We ran r2SCAN meta-GGA on Lu2CTe in P63/mmc and found that its computed band-gap energy is 0.00 eV.
When Ba(OH)2·H2O in Pm is calculated with HSE06 hybrid DFT, the computed band-gap energy is 6.12 eV.